Task: estimate the HSE06 result for RbKSe [Pnma].
Answer: crystal density 3.078 g/cc, average distance from each atom to its closest neighbor 3.346 Å, lattice constant a 8.597 Å, b 5.172 Å, unit-cell parameter c 9.879 Å and mean nearest-neighbour (NN) distance of selenium for a coordination number of 9 3.497 Å

Q: What does PBEsol give for SnGe2SeTeS [Cm]?
A: The crystal density is 5.738 g/cc, the average distance from each atom to its closest neighbor is 2.647 Å, the lattice constant a is 22.05 Å, the b is 4.032 Å, the unit-cell parameter c is 6.804 Å and the conventional unit-cell parameter β is 105.9 deg.

Task: estimate the r2SCAN result for CrWPt₁₀ [I4/mmm].
Answer: crystal density 20.05 g/cc, average distance from each atom to its closest neighbor 2.722 Å, lattice constant a 3.892 Å, unit-cell parameter c 23.91 Å, mean nearest-neighbour (NN) distance of chromium for a coordination number of 12 2.711 Å and mean nearest-neighbour (NN) distance of tungsten for a coordination number of 12 2.711 Å

Task: estimate the r2SCAN result for NiInBi [P6₃mc].
Answer: crystal density 9.513 g/cc, average distance from each atom to its closest neighbor 2.642 Å, lattice constant a 4.361 Å, unit-cell parameter c 8.106 Å and Ni-site bond length averaged over the 7 nearest neighbours 2.723 Å

Task: estimate the PBEsol result for SrHg2 [Cmmm] (remark: doubtful: the cell's symmetry or starting geometry may have kept it from a lower structure).
Answer: crystal density 9.814 g/cc, average distance from each atom to its closest neighbor 3.069 Å and mean nearest-neighbour (NN) distance of strontium for a coordination number of 14 3.516 Å

Q: What does r2SCAN give for Ta₃MoCo₂ [Fmm2]?
A: The crystal density is 14.03 g/cc, the average distance from each atom to its closest neighbor is 2.538 Å, the lattice constant a is 4.910 Å, the b is 8.642 Å, the unit-cell parameter c is 8.445 Å and the Ta-site bond length averaged over the 15 nearest neighbours is 2.946 Å.

Task: estimate the r2SCAN result for TiAuZnAl [F-43m].
Answer: crystal density 8.880 g/cc, average distance from each atom to its closest neighbor 2.736 Å, lattice constant a 6.318 Å and Au-site bond length averaged over the 8 nearest neighbours 2.736 Å

Q: What does PBEsol give for Au₃Al₂GaSe₆ [C2/m]?
A: The crystal density is 7.208 g/cc, the average distance from each atom to its closest neighbor is 2.434 Å, the lattice constant a is 6.501 Å, the b is 11.25 Å, the unit-cell parameter c is 7.790 Å and the conventional unit-cell parameter β is 106.0 deg.

Task: estimate the r2SCAN result for K₃Na₆As₂P [Immm].
Answer: crystal density 2.501 g/cc, average distance from each atom to its closest neighbor 3.129 Å, lattice constant a 5.151 Å, b 7.280 Å, unit-cell parameter c 15.44 Å and mean nearest-neighbour (NN) distance of phosphorus for a coordination number of 8 3.119 Å

Q: What does r2SCAN give for Ni₂CuIn₃ [Cmmm]?
A: The crystal density is 8.363 g/cc, the average distance from each atom to its closest neighbor is 2.615 Å, the lattice constant a is 5.327 Å, the b is 8.922 Å, the unit-cell parameter c is 4.390 Å and the Cu-site bond length averaged over the 10 nearest neighbours is 2.652 Å.

Q: What does r2SCAN give for Cs₄Rb₂OTe₂ [C2/m]?
A: The crystal density is 4.365 g/cc, the average distance from each atom to its closest neighbor is 3.043 Å, the lattice constant a is 14.09 Å, the b is 8.114 Å, the unit-cell parameter c is 6.486 Å and the conventional unit-cell parameter β is 92.18 deg.

Task: estimate the r2SCAN result for MgCuZn [Imma].
Answer: crystal density 5.712 g/cc, average distance from each atom to its closest neighbor 2.638 Å, lattice constant a 5.007 Å, b 5.054 Å, unit-cell parameter c 7.042 Å and Cu-site bond length averaged over the 12 nearest neighbours 2.722 Å